First-principles data

r2SCAN predicts that BaNaP6 in Cm has an electronic DOS in a window of about ±0.4 eV centered on the Fermi energy of 0.194 states/eV per atom. r2SCAN gives the O_N defect (site 1 of 2) in Hf5CN4 in R-3m, No. 166 (dopant: O, 8.33%) an electronic DOS in a window of about ±0.4 eV centered on the Fermi energy of 0.267 states/eV per atom. r2SCAN gives the lanthanum yttrium tantalum oxide LaYTa2O8 in P1, No. 1 a computed bandgap energy of 3.37 eV. PBE+D3(BJ) predicts that a substitutional vanadium impurity at the molybdenum site (next to 6 Se) in Mo2W2S3Se5 in P3m1, No. 156 (on 1 of 6 sublattice sites) has an a of 3.229 Å, a c of 24.92 Å, a mean dopant–neighbour distance over the 6 closest atoms of 2.471 Å and a volume change per atom of -0.476 %.